formula  case  functional  remark  Bader charge of N (ground state) [e]  Bader charge of N (with the core hole, counting its charge) [e]
TiN(111), with a full layer of NH in the places of the next N  surface N atom (bonded to 3 Ti, and to Mg of the adsorbate; level with the adsorbate-free surface's top heavy atom) beside the adsorbed product of the step N-H* + MgCp2 → N-Mg(C5H5)* + CpH, coverage 1.08 per nm²  r2SCAN on r2SCAN+rVV10 geometries  an idealized termination; the product may have lower forms  -1.57  -1.37